Within DFT-r2SCAN, Pt5AgF28 (P-1) is found to have a rigidity modulus of 4 GPa and a tensile modulus of 10 GPa.
Within r²SCAN+rVV10, Bi15TlO8F32 (P1) is found to have a rigidity modulus of 32 GPa and a tensile modulus of 83 GPa.
Within r²SCAN+rVV10, TaKSeS (P63mc) is found to have a rigidity modulus of 50 GPa and a tensile modulus of 124 GPa.
Within DFT-r2SCAN, Nb16Li12K3RbO32 (P-3m1) is found to have a rigidity modulus of 105 GPa and a tensile modulus of 259 GPa.
Ca3GeSe2S2 (Cm) was studied in r²SCAN+rVV10, where its rigidity modulus equals 32 GPa and its tensile modulus equals 80 GPa.
Within DFT-r2SCAN, TaHf2Mg2LiN6 (Fddd) is found to have a rigidity modulus of 147 GPa and a tensile modulus of 351 GPa.
Within DFT-PBEsol, MoW3C4 (P-6m2) is found to have a rigidity modulus of 283 GPa and a tensile modulus of 687 GPa.
Within r²SCAN+rVV10, SnHfO4 (P2/c) is found to have a rigidity modulus of 87 GPa and a tensile modulus of 228 GPa.
Within DFT-r2SCAN, RuTa3 (Pm-3n) is found to have a rigidity modulus of 102 GPa and a tensile modulus of 268 GPa.
Pt4Re3 (P63/m) was studied in DFT-r2SCAN, where its rigidity modulus equals 134 GPa and its tensile modulus equals 352 GPa.
Within DFT-r2SCAN, ScLuSr3O6 (C2) is found to have a rigidity modulus of 53 GPa and a tensile modulus of 135 GPa.
Within DFT-r2SCAN, Sc3As (Pnma) is found to have a rigidity modulus of 47 GPa and a tensile modulus of 117 GPa.
Within DFT-PBEsol, SnInRhZr7 (P4/mmm) is found to have a rigidity modulus of 41 GPa and a tensile modulus of 110 GPa.
Within r²SCAN+rVV10, HfTl2O3 (Pnma) is found to have a rigidity modulus of 15 GPa and a tensile modulus of 38 GPa.
W2Ba3O9 (R-3c) was studied in DFT-r2SCAN, where its rigidity modulus equals 26 GPa and its tensile modulus equals 69 GPa.
Within DFT-r2SCAN, Ga3P6N13 (R3m) is found to have a rigidity modulus of 98 GPa and a tensile modulus of 243 GPa.
Within DFT-r2SCAN, Cs3Ga13As10 (P42/mmc) is found to have a rigidity modulus of 41 GPa and a tensile modulus of 98 GPa.
Within DFT-r2SCAN, Sr10AgO26P6 (P-3) is found to have a rigidity modulus of 30 GPa and a tensile modulus of 81 GPa.
Mo6Ga2KN9 (P-6) was studied in DFT-r2SCAN, where its rigidity modulus equals 108 GPa and its tensile modulus equals 267 GPa.
Mn2FeGaAl2 (P4/mmm) was studied in DFT-r2SCAN, where its rigidity modulus equals 66 GPa and its tensile modulus equals 166 GPa.
LiY2FeO6 (P21/c) was studied in r²SCAN+rVV10, where its rigidity modulus equals 82 GPa and its tensile modulus equals 208 GPa.
V2PbO7 (R-3c) was studied in r²SCAN+U, where its rigidity modulus equals 21 GPa and its tensile modulus equals 50 GPa.
TiAl2Ac2BaO9 (P63/mmc) was studied in DFT-r2SCAN, where its rigidity modulus equals 107 GPa and its tensile modulus equals 269 GPa.
Within DFT-r2SCAN, NbO(AsO4) (Pna21) is found to have a rigidity modulus of 40 GPa and a tensile modulus of 98 GPa.
Within DFT-r2SCAN, Zr23ScN32 (Pm) is found to have a rigidity modulus of 93 GPa and a tensile modulus of 241 GPa.
AlScMgCa2SiO8 (P21/m) was studied in DFT-r2SCAN, where its rigidity modulus equals 60 GPa and its tensile modulus equals 154 GPa.
Within DFT-r2SCAN, Al4Ru10Ti4CsAs2 (I4/mmm) is found to have a rigidity modulus of 58 GPa and a tensile modulus of 146 GPa.
Within r²SCAN+rVV10, BiPb2TlTe4 (P4/mmm) is found to have a rigidity modulus of 23 GPa and a tensile modulus of 59 GPa.
Within r²SCAN+rVV10, Sc7Pb2N6 (P63/mmc) is found to have a rigidity modulus of 90 GPa and a tensile modulus of 217 GPa.
MnUO4 (Pbcn) was studied in DFT-r2SCAN, where its rigidity modulus equals 57 GPa and its tensile modulus equals 153 GPa.
NiCaGe (Pnma) was studied in DFT-r2SCAN, where its rigidity modulus equals 38 GPa and its tensile modulus equals 98 GPa.
Within r²SCAN+rVV10, ScGdRb2O4 (Pbcn) is found to have a rigidity modulus of 54 GPa and a tensile modulus of 137 GPa.